[DFT-PBEsol] Na3AlGeSe (Ima2, No. 46): CBM effective mass = 0.12 mₑ
[DFT-PBE] Ga2LuAlO6 (R3, No. 146), +1% uniaxial strain along [0001]: CBM effective mass = 0.30 mₑ
[AM05] Ca2AuN (Fm-3m, No. 225), at 2.5 GPa (remark: doubtful: the gap is so narrow that the bands may be inverted): CBM effective mass = 0.14 mₑ
[DFT-PBEsol] Ta3NbN4O4 (Cm), -1% biaxial strain in the (100) plane: CBM effective mass = 0.85 mₑ
[DFT (LDA)] ScIn2GaN4 (Cm): CBM effective mass = 0.15 mₑ
[PBE+D3] Li4PbSe2I2 (P4/mmm, No. 123): CBM effective mass = 0.25 mₑ
[DFT-PBE] Ti2N2O (Cmc21, No. 36): CBM effective mass = 0.95 mₑ
[DFT-PBEsol] NbVO5 (Cm), -1.2% biaxial strain in the (001) plane: CBM effective mass = 1.33 mₑ
[DFT-PBE] Na4TeO5 (P-1), at 16 GPa: CBM effective mass = 0.49 mₑ
[DFT-PBEsol] Al4PAs3 (Pmm2, No. 25), -2.4% biaxial strain in the (001) plane, other dimensions held: CBM effective mass = 0.29 mₑ
[DFT-PBEsol] Sc2YAlO6 (P-6m2): CBM effective mass = 0.62 mₑ
[PBE+D3(BJ)] Al3P2As (Imm2, No. 44), on the lattice of Ga3P2As (remark: doubtful): CBM effective mass = 0.32 mₑ
[WC] HfZrO4 (P-4m2, No. 115), +3% uniaxial strain along [001]: CBM effective mass = 0.95 mₑ
[DFT-r2SCAN] Y2ZnP2Br2 (R3m, No. 160): CBM effective mass = 0.26 mₑ
[r2SCAN+rVV10] SnHgZnTe3 (Cm, No. 8): CBM effective mass = 0.37 mₑ
[DFT-PBEsol] SnSi5C6 (P3m1, No. 156), at 4.5 GPa: CBM effective mass = 0.41 mₑ
[PBE+D3(BJ)] hexagonal La2O3 (P-3m1), -3% biaxial strain in the (0001) plane: CBM effective mass = 1.28 mₑ
[PBEsol+SOC] GaAs (F-43m), on the lattice of GaP (remark: doubtful): CBM effective mass = 0.06 mₑ [experiment: unstrained GaAs (zincblende, F-43m): electron mass = 0.068 m_e]
[DFT-PBE] LuInGa2O6 (Cm): CBM effective mass = 0.25 mₑ
[DFT-PBE] Ga6P2As3Sb (Cm, No. 8) (remark: doubtful: the gap is so narrow that the bands may be inverted): CBM effective mass = 0.05 mₑ
[DFT-PBE] Cs2SnPbCl3Br3 (Pm), at 3 GPa: CBM effective mass = 0.19 mₑ
[optB88-vdW] Si7Ge4Sn3 (Cm, No. 8): CBM effective mass = 0.14 mₑ
[GLLB-SC] Zn2AsBr (P2, No. 3), +1.6% biaxial strain in the (001) plane: CBM effective mass = 0.11 mₑ
[DFT-PBE] Sc2InAlN4 (Cmmm, No. 65), -1% uniaxial strain along [100] (remark: doubtful): CBM effective mass = 0.29 mₑ